With r2SCAN, we obtain for Zr2IrGe2 (space group P4/mbm, tetragonal) an unscreened intraband plasma energy of 2.17 eV, a smallest principal Drude plasma energy ħω_p of 1.73 eV, an energy of the lowest plasmon mode of 19.21 eV, an opaque-surface solar absorptance α_sol of 50 %, a fraction of daylight transmitted by a 10-nm-thick film of 21 % and a hyperbolic spectral bandwidth Δ(ħω) of 0.01 eV.
Calculations on Zr3NbZn2 (space group P4/mmm, tetragonal) with r2SCAN yield an unscreened intraband plasma energy of 4.34 eV, a smallest principal Drude plasma energy ħω_p of 2.72 eV, an energy of the lowest plasmon mode of 16.49 eV, an opaque-surface solar absorptance α_sol of 41 %, a fraction of daylight transmitted by a 10-nm-thick film of 23 % and a hyperbolic spectral bandwidth Δ(ħω) of 0.00 eV.
With r2SCAN, we obtain for K6InO4 (space group P6_3mc, hexagonal) an unscreened intraband plasma energy of 1.29 eV, a smallest principal Drude plasma energy ħω_p of 0.49 eV, an energy of the lowest plasmon mode of 1.16 eV, an interband transition threshold of 3.74 eV, a transparency window width above the plasmon energy of 2.58 eV and an opaque-surface solar absorptance α_sol of 78 %.
Calculations on V5Mo4Al (space group P4/mmm, tetragonal) with r2SCAN yield an unscreened intraband plasma energy of 3.92 eV, a smallest principal Drude plasma energy ħω_p of 2.05 eV, an energy of the lowest plasmon mode of 11.71 eV, a LSPR quality factor −ε′/ε″ (λ = 633 nm) of 0.06, an opaque-surface solar absorptance α_sol of 35 % and a fraction of daylight transmitted by a 10-nm-thick film of 16 %.
Calculations on Ba3Pd2Ga9 (space group Immm, orthorhombic) with r2SCAN yield an unscreened intraband plasma energy of 3.31 eV, a smallest principal Drude plasma energy ħω_p of 3.03 eV, an energy of the lowest plasmon mode of 11.72 eV, a LSPR quality factor −ε′/ε″ (λ = 633 nm) of 0.12, an opaque-surface solar absorptance α_sol of 42 % and a fraction of daylight transmitted by a 10-nm-thick film of 22 %.
With r2SCAN, we obtain for La4MgIn12 (space group Im-3m, cubic) an unscreened intraband plasma energy of 3.82 eV, an energy of the lowest plasmon mode of 11.64 eV, a LSPR quality factor −ε′/ε″ (λ = 633 nm) of 0.70, an opaque-surface solar absorptance α_sol of 30 %, a fraction of daylight transmitted by a 10-nm-thick film of 24 % and a ⟨ε_2^inter⟩ (800–2500 nm) of 56.
Calculations on Ca2Pt3As (space group R-3m, rhombohedral) with r2SCAN yield an unscreened intraband plasma energy of 5.35 eV, a smallest principal Drude plasma energy ħω_p of 4.25 eV, an energy of the lowest plasmon mode of 12.18 eV, a LSPR quality factor −ε′/ε″ (λ = 633 nm) of 0.59, an opaque-surface solar absorptance α_sol of 32 % and a fraction of daylight transmitted by a 10-nm-thick film of 33 %.
With r2SCAN, we obtain for Co2Ni2Rh (space group C2/m) an unscreened intraband plasma energy of 5.69 eV, a smallest principal Drude plasma energy ħω_p of 5.54 eV, a LSPR quality factor −ε′/ε″ (λ = 633 nm) of 0.44, an opaque-surface solar absorptance α_sol of 28 %, a fraction of daylight transmitted by a 10-nm-thick film of 16 % and a hyperbolic spectral bandwidth Δ(ħω) of 0.00 eV.
Calculations on Zr4CuAl (space group I422) with r2SCAN yield an unscreened intraband plasma energy of 2.31 eV, a smallest principal Drude plasma energy ħω_p of 2.20 eV, an energy of the lowest plasmon mode of 15.80 eV, a LSPR quality factor −ε′/ε″ (λ = 633 nm) of 0.22, an opaque-surface solar absorptance α_sol of 36 % and a fraction of daylight transmitted by a 10-nm-thick film of 20 %.
Calculations on Ca3Ir4Al7 (space group C2/m) with r2SCAN yield an unscreened intraband plasma energy of 3.78 eV, a smallest principal Drude plasma energy ħω_p of 2.88 eV, an energy of the lowest plasmon mode of 15.97 eV, a LSPR quality factor −ε′/ε″ (λ = 633 nm) of 0.37, an opaque-surface solar absorptance α_sol of 37 % and a fraction of daylight transmitted by a 10-nm-thick film of 27 %.
Calculations on MgHf2Ti3N6 (space group C2/m, monoclinic) with r2SCAN yield an unscreened intraband plasma energy of 4.02 eV, a smallest principal Drude plasma energy ħω_p of 3.41 eV, an energy of the lowest plasmon mode of 14.89 eV, a LSPR quality factor −ε′/ε″ (λ = 633 nm) of 0.96, an opaque-surface solar absorptance α_sol of 41 % and a fraction of daylight transmitted by a 10-nm-thick film of 63 %.
Calculations on CaAu8Zn4 (space group I4/mmm, tetragonal) with r2SCAN yield an unscreened intraband plasma energy of 6.22 eV, a smallest principal Drude plasma energy ħω_p of 6.15 eV, a LSPR quality factor −ε′/ε″ (λ = 633 nm) of 1.3, an opaque-surface solar absorptance α_sol of 22 %, a fraction of daylight transmitted by a 10-nm-thick film of 28 % and a hyperbolic spectral bandwidth Δ(ħω) of 0.00 eV.